First-principles data

monoclinic (P21/c) Hf0.5Zr0.5O2 with Na on 6.25% of the cation sites and compensating vacancies on 4.69% of the O sites, stress-free, one quasi-random Hf15Zr15Na2O61 cell by r2SCAN+rVV10 → ⟨Z*⟩ of Na 1.11 e, ⟨Z*⟩ of Hf 5.08 e, ⟨Z*⟩ of Zr 5.16 e, ⟨Z*⟩ of O -2.55 e
InP (space group F-43m), Al_In substitutional defect at a 90° Shockley partial with P core, Burgers vector 1/6⟨112⟩, line along ⟨110⟩, glide plane (111), core structure: glide set, with the double-period reconstruction, one defect per 16.7 Å of line by r2SCAN (remark: this method missed its lab check in Si) → defect–dislocation interaction energy, attraction counted as positive, Fermi energy 0.49 eV above the valence band edge 0.19 eV, defect–dislocation interaction energy, attraction counted as positive, Fermi energy 1.03 eV above the valence band edge 0.19 eV